First-principles data

vdW-DF-cx gives tetragonal W3Si2 (P4/mbm) (-2% (001) biaxial strain) a density of states within about 0.2 eV of the Fermi energy of 0.527 states/eV per atom.

r2SCAN gives orthorhombic In2B2NAs3 (Amm2) (at 3 GPa) (remark: doubtful) a density of states within about 0.2 eV of the Fermi energy of 0.424 states/eV per atom.

WC predicts that tetragonal RhPd4Zn5 (P4/mmm) (+3% uniaxial strain parallel to [001]) has a density of states within about 0.2 eV of the Fermi energy of 0.354 states/eV per atom.

PBEsol gives tetragonal Mg4Pd3In (P4/mmm) (+2.4% strain along the [001] axis, no transverse cell relaxation) a density of states within about 0.2 eV of the Fermi energy of 0.331 states/eV per atom and a σ_uniaxial (tensile > 0) of 1.949 GPa.